Calculated properties

At the rev-vdW-DF2 level, the reaction Co(Me-amd)2* + H* → Co(Me-amd)* + HMe-amd* on Co/Si-terminated CoSi2(110) (HMe-amd: N,N'-dimethylacetamidine, Me-amd: N,N'-dimethylacetamidinate) (remark: the saddle is only one stage's, and another may be higher; DFT didn't follow the whole path) shows a dTS(Co-N), breaking bond of 1.92 Å, a N···H distance in the TS geometry (bond making) of 1.41 Å, an abs(ν_imag) at the TS, rigid slab of 1063 cm-1, a net charge on the adsorbate at the saddle point (Bader partitioning) of -1.34 e and a ΔE_ZPE‡ for the forward reaction of -0.04 eV.